DFT results

Within r2SCAN, PdPtCu6 [P4/mmm] is found to have an Im ε_inter at ħω = 3 eV of 10 and an Im ε_inter at ħω = 5 eV of 4.8.
Within r2SCAN, LaPd9Sn2 [P4/mmm] is found to have an Im ε_inter at ħω = 0.5 eV of 30, an Im ε_inter at ħω = 0.75 eV of 31, an Im ε_inter at ħω = 1 eV of 36, an Im ε_inter at ħω = 1.25 eV of 51, an Im ε_inter at ħω = 1.5 eV of 34 and an Im ε_inter at ħω = 2 eV of 27.
TiCuAu2 [Pmmn] was studied in r2SCAN, where its Im ε_inter at ħω = 0.5 eV equals 58, its Im ε_inter at ħω = 0.75 eV equals 34, its Im ε_inter at ħω = 1 eV equals 32, its Im ε_inter at ħω = 1.25 eV equals 28, its Im ε_inter at ħω = 1.5 eV equals 26 and its Im ε_inter at ħω = 2 eV equals 15.
Hf3NbO [Pm-3m] was studied in r2SCAN, where its Im ε_inter at ħω = 0.5 eV equals 29, its Im ε_inter at ħω = 0.75 eV equals 35, its Im ε_inter at ħω = 1 eV equals 38, its Im ε_inter at ħω = 1.25 eV equals 39, its Im ε_inter at ħω = 1.5 eV equals 33 and its Im ε_inter at ħω = 2 eV equals 20.
Within r2SCAN, BiSc4N3 [P63/mmc] is found to have an Im ε_inter at ħω = 3 eV of 3.7 and an Im ε_inter at ħω = 5 eV of 7.5.
Within r2SCAN, full-Heusler YPd2Bi is found to have an Im ε_inter at ħω = 0.5 eV of 32, an Im ε_inter at ħω = 0.75 eV of 34, an Im ε_inter at ħω = 1 eV of 28, an Im ε_inter at ħω = 1.25 eV of 25, an Im ε_inter at ħω = 1.5 eV of 35 and an Im ε_inter at ħω = 2 eV of 15.
Within r2SCAN, Sr2Pd12P7 [P-3] is found to have an Im ε_inter at ħω = 0.5 eV of 46, an Im ε_inter at ħω = 0.75 eV of 42, an Im ε_inter at ħω = 1 eV of 40, an Im ε_inter at ħω = 1.25 eV of 30, an Im ε_inter at ħω = 1.5 eV of 27 and an Im ε_inter at ħω = 2 eV of 15.
Within r2SCAN, Ta6NbMo2 [C2/m] is found to have an Im ε_inter at ħω = 0.5 eV of 107, an Im ε_inter at ħω = 0.75 eV of 55, an Im ε_inter at ħω = 1 eV of 42, an Im ε_inter at ħω = 1.25 eV of 27, an Im ε_inter at ħω = 1.5 eV of 20 and an Im ε_inter at ħω = 2 eV of 19.
ZrAt2Cl [Cmcm] was studied in r2SCAN+rVV10, where its Im ε_inter at ħω = 3 eV equals 6.3 and its Im ε_inter at ħω = 5 eV equals 5.7.
TaNb3C2As2 [P3m1] was studied in r2SCAN, where its Im ε_inter at ħω = 3 eV equals 15 and its Im ε_inter at ħω = 5 eV equals 11.
Within r2SCAN, SrCaNi2As2 [P-3m1] is found to have an Im ε_inter at ħω = 0.5 eV of 2.7, an Im ε_inter at ħω = 0.75 eV of 29, an Im ε_inter at ħω = 1 eV of 10, an Im ε_inter at ħω = 1.25 eV of 12, an Im ε_inter at ħω = 1.5 eV of 11 and an Im ε_inter at ħω = 2 eV of 4.7.
Within r2SCAN, YMg11Pd [C2/m] is found to have an Im ε_inter at ħω = 3 eV of 7.4 and an Im ε_inter at ħω = 5 eV of 2.0.
Y3Au2Al3 [P-62m] was studied in r2SCAN, where its Im ε_inter at ħω = 0.5 eV equals 52, its Im ε_inter at ħω = 0.75 eV equals 50, its Im ε_inter at ħω = 1 eV equals 49, its Im ε_inter at ħω = 1.25 eV equals 38, its Im ε_inter at ħω = 1.5 eV equals 27 and its Im ε_inter at ħω = 2 eV equals 15.
Within r2SCAN, LaPt5Sn2 [Immm] is found to have an Im ε_inter at ħω = 0.5 eV of 82, an Im ε_inter at ħω = 0.75 eV of 54, an Im ε_inter at ħω = 1 eV of 39, an Im ε_inter at ħω = 1.25 eV of 27, an Im ε_inter at ħω = 1.5 eV of 25 and an Im ε_inter at ħω = 2 eV of 20.
Mg3Au2Zn2P4 [P-3m1] was studied in r2SCAN, where its Im ε_inter at ħω = 0.5 eV equals 16, its Im ε_inter at ħω = 0.75 eV equals 15, its Im ε_inter at ħω = 1 eV equals 8.2, its Im ε_inter at ħω = 1.25 eV equals 5.5, its Im ε_inter at ħω = 1.5 eV equals 4.3 and its Im ε_inter at ħω = 2 eV equals 8.6.
Within r2SCAN, Rh4SiB [C2/c] is found to have an Im ε_inter at ħω = 0.5 eV of 97, an Im ε_inter at ħω = 0.75 eV of 68, an Im ε_inter at ħω = 1 eV of 46, an Im ε_inter at ħω = 1.25 eV of 36, an Im ε_inter at ħω = 1.5 eV of 28 and an Im ε_inter at ħω = 2 eV of 18.
HfZrSbAs [P-3m1] was studied in r2SCAN, where its Im ε_inter at ħω = 3 eV equals 15 and its Im ε_inter at ħω = 5 eV equals 9.2.
Within r2SCAN, Co2RhTe6 [C2/m] is found to have an Im ε_inter at ħω = 3 eV of 19 and an Im ε_inter at ħω = 5 eV of 5.5.
Within r2SCAN, Cu2Zn3Al [Fddd] is found to have an Im ε_inter at ħω = 0.5 eV of 56, an Im ε_inter at ħω = 0.75 eV of 35, an Im ε_inter at ħω = 1 eV of 29, an Im ε_inter at ħω = 1.25 eV of 38, an Im ε_inter at ħω = 1.5 eV of 32 and an Im ε_inter at ħω = 2 eV of 24.
Within r2SCAN, LaAuInGa2 [Imm2] is found to have an Im ε_inter at ħω = 3 eV of 17 and an Im ε_inter at ħω = 5 eV of 6.6.
La2Ge2Te [R-3m] was studied in r2SCAN+rVV10, where its Im ε_inter at ħω = 0.5 eV equals 41, its Im ε_inter at ħω = 0.75 eV equals 34, its Im ε_inter at ħω = 1 eV equals 21, its Im ε_inter at ħω = 1.25 eV equals 17, its Im ε_inter at ħω = 1.5 eV equals 19 and its Im ε_inter at ħω = 2 eV equals 12.
Within r2SCAN, BaTaS3 [Pnma] is found to have an Im ε_inter at ħω = 0.5 eV of 2.0, an Im ε_inter at ħω = 0.75 eV of 0.67, an Im ε_inter at ħω = 1 eV of 0.43, an Im ε_inter at ħω = 1.25 eV of 0.69, an Im ε_inter at ħω = 1.5 eV of 0.72 and an Im ε_inter at ħω = 2 eV of 1.0.
Within r2SCAN, ZrPt2 [Pnma] is found to have an Im ε_inter at ħω = 0.5 eV of 43, an Im ε_inter at ħω = 0.75 eV of 33, an Im ε_inter at ħω = 1 eV of 38, an Im ε_inter at ħω = 1.25 eV of 37, an Im ε_inter at ħω = 1.5 eV of 32 and an Im ε_inter at ħω = 2 eV of 24.
SrCoSi [P4/nmm] was studied in r2SCAN+rVV10, where its Im ε_inter at ħω = 0.5 eV equals 17, its Im ε_inter at ħω = 0.75 eV equals 23, its Im ε_inter at ħω = 1 eV equals 26, its Im ε_inter at ħω = 1.25 eV equals 18, its Im ε_inter at ħω = 1.5 eV equals 15 and its Im ε_inter at ħω = 2 eV equals 9.2.